DFT results

According to HSE06+D3(BJ), Hf2 S3 Se5 Zr2 [P3m1] (-1.5% isotropic strain within the (0001) plane) has a theoretical band gap of 0.53 eV.
According to PET-OMat-S (machine-learned potential), Mo4S7Te [R3m] (remark: without LO-TO splitting) has a highest Γ-point phonon frequency of 427 cm-1.
At the PBEsol+D3 level, RbLiZnSe2 [I-4m2] shows a me* of 0.18 m_e.
At the MACE-MPA-0 (machine-learned potential) level, B1 yttrium nitride (+2.4% shear, axes [001] and [110]) shows a lowest zone-center optical phonon frequency (negative if imaginary) of 195.1 cm-1.
At the DD-PBE0 level, Cd1 S1 Te2 Zn2 [I-4m2] shows a theoretical band gap of 1.64 eV.
According to GGA-PBEsol, copper(III) fluoride [P6_322] (-1% isotropic strain within the (10-10) plane) has a lowest zone-center optical phonon frequency (negative if imaginary) of 162.2 cm-1.
At the PET-OMAD-S (machine-learned potential) level, Sr2TiNbO6 [I4/m] shows an average volume per atom of 12.3 Å3/atom.
According to GW (G0W0@r2SCAN), CsK2BiF6 [R3] (at 1.5 GPa) has a theoretical band gap of 7.73 eV.
According to r²SCAN, ordered Ga0.4Sc0.6N [R3m] has a crystal density of 4.323 g/cm³, a mean NN distance of 2.010 angstrom, a lattice constant a of 3.340 angstrom, a c-axis lattice parameter of 41.08 angstrom and an average nearest-neighbor distance at the 4-coordinate Sc site of 2.077 angstrom.
At the GGA-PBEsol level, As1 Au2 [Immm] shows a crystal density of 13.46 g/cm³, a mean NN distance of 2.674 angstrom, a lattice constant a of 3.762 angstrom, a b of 4.484 angstrom, a c-axis lattice parameter of 6.858 angstrom and an average nearest-neighbor distance at the 9-coordinate Au site of 2.844 angstrom.
At the GGA-PBEsol level, ordered CdS0.75Te0.25 [Cm] (-1.5% strain along [100], no Poisson relaxation) (remark: without LO-TO splitting) shows a highest Γ-point phonon frequency of 285 cm-1.
At the SOGGA11 level, V2AgCu [P4mm] shows a lowest zone-center optical phonon frequency (negative if imaginary) of 134.7 cm-1.
At the r²SCAN level, Au1 Cs1 Mg1 S1 Se1 [C2/m] shows an E_f of -1.19 eV/atom.
At the optB88-vdW level, Cd1 Li2 Se3 Si1 Te1 [Cm] (remark: doubtful) shows a hole effective mass (harmonic mean over directions) of 1.011 m_e.
According to r²SCAN, Ba1 Cu1 Si1 Zn1 [R3m] has an average DOS within approximately ±0.2 eV of the Fermi level of 0.580 states/eV per atom, a ⟨vF⟩ of 4.301 10⁵ m/s, a direction-averaged Drude plasma frequency of 4.248 eV, a ħω_p,ab of 4.857 eV, a Drude plasma frequency for light polarized along c of 2.637 eV and a (ρλ)_avg over directions of 15.55 10⁻¹⁶ Ω m².
At the r²SCAN level, Mo4Pt3Rh [Cmm2] shows a bulk resistivity at room temperature of 13.7 micro-ohm cm.
According to r2SCAN-L, LaRhGa [Amm2] (remark: doubtful: it includes the strain energy of another functional's geometry) has an E_f of -0.80 eV/atom.
According to PET-OMat-S (machine-learned potential), Al5 As6 In1 [P-31m] (-3% strain along [1-100], no Poisson relaxation) (remark: without LO-TO splitting) has a highest Γ-point phonon frequency of 291 cm-1.
At the HSE level, Ga1 In1 S1 Se2 [Cc] (ε_biax = -1.5% in the (010) plane, all other strains zero) shows a theoretical smallest direct gap of 2.133 eV.
At the PET-MAD-S 1.6+D3(BJ) (machine-learned potential) level, SrHfF6 [R-3m] shows a ΔE relative to Fm-3m of 10.81 meV atom⁻¹.
At the r²SCAN level, Al5 N2 P3 [R3m] (constrained to the Al5N2As3 lattice) shows a lowest zone-center optical phonon frequency (negative if imaginary) of 85.21 cm-1.
According to GGA-PBEsol, Ag1 Nb6 Pt1 [Pm-3] has a B0 of 203 GPa.
According to r²SCAN, wurtzite zinc telluride (ε_biax = +2.4% in the (0001) plane, all other strains zero) has a strain energy of 11.61 meV atom⁻¹ and a half-trace of the in-plane stress tensor (compression negative) of 2.653 GPa.
At the optB88-vdW level, Ga1 Ni1 Ru1 Zr1 [F-43m] shows an average DOS within approximately ±0.2 eV of the Fermi level of 0.730 states/eV per atom and a ⟨vF⟩ of 3.477 10⁵ m/s.
According to r2SCAN+D3(BJ), Ba1 I1 Pb1 [R-3m] (uniaxial [11-20] strain of +1%) has a lowest zone-center optical phonon frequency (negative if imaginary) of 36.15 cm-1.
At the PET-MAD-S 1.6 (machine-learned potential) level, FrRbAg2Te2 [P-3m1] (+3.38% shear strain between [11-20] and [1-100]) (remark: without LO-TO splitting) shows a highest Γ-point phonon frequency of 127 cm-1.
According to PET-OMAD-S (machine-learned potential), ordered CdSe0.8Te0.2 [C2/m] has a lowest zone-center optical phonon frequency (negative if imaginary) of 43.93 cm-1.
At the GGA-PBEsol level, Cu2 Ge1 Sn1 Te4 [I-42m] shows an average volume per atom of 29.8 Å3/atom.
According to GAM, RbKLi2Te2 [P4mm] has a theoretical band gap of 2.00 eV.
According to r²SCAN, Cd2Pb3S3Se2 [Imm2] (on the lattice of Cd2Hg3S3Se2) has a mean NN distance of 2.538 angstrom and an average nearest-neighbor distance at the 4-coordinate Pb site of 2.705 angstrom.
At the evGW0@r2SCAN level, Cl1 I1 Sr1 [P4/nmm] shows a theoretical band gap of 6.41 eV.
At the r²SCAN level, As1 Ge1 K1 [P3m1] shows an average volume per atom of 27.3 Å3/atom.